DFT results

hexagonal boron nitride, antisite boron on the nitrogen sublattice complexed with antisite boron on the nitrogen sublattice, at the measured lattice, charge -1, spin 1/2, about Cs symmetry, nucleus: B with 2 N at 1.47 to 1.51 Å and 1 B at 1.69 Å, 1.69 Å from the atom with the most spin, mean of 2 alike | HSE (remark: in a test radical the isotropic part was over 25% off the all-electron value) | isotropic ¹¹B hyperfine coupling a 27.0 MHz | axial ¹¹B hyperfine coupling b (A∥ = a + 2b) 8.56 MHz